First-principles data

According to HSE06, Ag2ZnSiTe4 (I-42m, #121) has a net magnetization of 0.00 Bohr magnetons per atom.

At the PBEsol level, scandium selenide (ScSe) (P63/mmc, #194) shows a net magnetization of 0.00 Bohr magnetons per atom.

At the r2SCAN level, neodymium bismuth hafnium oxide (NdBiHf2O7) (Cc, #9) (remark: 4f moments left out) shows a net magnetization of 0.00 Bohr magnetons per atom.

At the r2SCAN level, tantalum nickel germanide (Ta3Ni2Ge) (Fd-3m, #227) shows a net magnetization of 0.00 Bohr magnetons per atom.

According to r²SCAN+U, CrWO4 (Cmmm) has a net magnetization of 0.67 Bohr magnetons per atom.

According to r²SCAN+rVV10, PbSe (I41/amd) has a net magnetization of 0.00 Bohr magnetons per atom.

At the r2SCAN level, LaYB4C4 (P4/mbm, #127) shows a net magnetization of 0.00 Bohr magnetons per atom.

According to r²SCAN+U, thallium nickel manganese oxide (Tl2NiMnO6) (Ibca, #73) has a net magnetization of 0.00 Bohr magnetons per atom.

According to r²SCAN+rVV10, ZrTeSe2 (Pmn21) has a net magnetization of 0.00 Bohr magnetons per atom.

According to r2SCAN, intermetallic LuPt2Ga2 (P-3m1, #164) has a net magnetization of 0.00 Bohr magnetons per atom.

According to r²SCAN+U, calcium vanadium oxide (CaV2O6) (P312, #149) has a net magnetization of 0.00 Bohr magnetons per atom.

At the r²SCAN+rVV10 level, mercury beryllium selenide (HgBeSe2) (I-42d, #122) shows a net magnetization of 0.00 Bohr magnetons per atom.

According to r2SCAN, gallium rhodium oxide (Ga3Rh5O12) (R3, #146) has a net magnetization of 0.00 Bohr magnetons per atom.

According to r²SCANh, calcium aluminum chromium oxide (Ca3Al2Cr3O12) (Ia-3d, #230) has a net magnetization of 0.30 Bohr magnetons per atom.

According to r2SCAN, Na2NiBeGa4As3 (P63/mmc, #194) has a net magnetization of 0.00 Bohr magnetons per atom.

According to r2SCAN, niobium indium silicide (Nb6InSi) (Pm-3, #200) has a net magnetization of 0.00 Bohr magnetons per atom.

According to r²SCAN+rVV10, Na3V5O14 (P-1) has a net magnetization of 0.00 Bohr magnetons per atom.

At the r2SCAN level, intermetallic Ta3Nb3Sn2 (R32, #155) shows a net magnetization of 0.00 Bohr magnetons per atom.

At the r²SCAN+U level, MnTi2GeO6 (R3) shows a net magnetization of 0.00 Bohr magnetons per atom.

According to r²SCAN+rVV10, AgAuSiSe3 (P21/c) has a net magnetization of 0.00 Bohr magnetons per atom.

At the r²SCAN+D4 level, orthorhombic GeS (Pnma) shows a net magnetization of 0.00 Bohr magnetons per atom.

According to r²SCAN+U, rubidium copper oxide (Rb3Cu7O5) (P-62c, #190) has a net magnetization of 0.00 Bohr magnetons per atom.

According to r2SCAN, Si2As2O7 (P3, #143) has a net magnetization of 0.00 Bohr magnetons per atom.

According to r²SCAN+U, CrNbO4 (P-421m) has a net magnetization of 0.00 Bohr magnetons per atom.